Calculated properties

DFT (r2SCAN) predicts that La1 O8 Ru1 Sr3 Zn1 (Amm2) (+0.8% (100) biaxial strain) has a maximum first-shell bond length around oxygen of 2.393 angstrom and an out-of-plane strain ε⊥ for the (100) orientation of -0.697 %.